Simulation summary

RhHfTe (space group P4/nmm) | r²SCAN | modulus of rigidity 24 GPa | Young's modulus (Y) 64 GPa
Pt8Al (space group I4/mmm), (110) surface | r²SCAN | surface formation energy 2.0 J/m²
CoSeO3·H2O (space group #14) | r²SCAN+U+rVV10 | volume per atom 11 Å3/atom
indium (space group P-3m1), NM calculation | r²SCAN+rVV10 | calculated density 7.28 g/cm^3 | crystal binding energy relative to isolated atoms 2.62 eV/atom | N(E<sub>F</sub>) 0.443 per eV per atom [measured: In (I4/mmm): cohesive energy 58 kcal/mol (298 K); In (face-centred tetragonal, I4/mmm): density 7.3 g/cm³ (293.2 K)]